Simulation summary

Compound  Space group  Method  G_VRH [GPa]  Hill Young's modulus E_H [GPa]  C11 [GPa]  C12 [GPa]  C44 [GPa]  Polycrystalline Poisson's ratio ν (Hill average)
CuMgPdSn intermetallic  F-43m  PET-OMAD-S (machine-learned potential)  27.04  74.72  114.6  100.6  60.75  0.382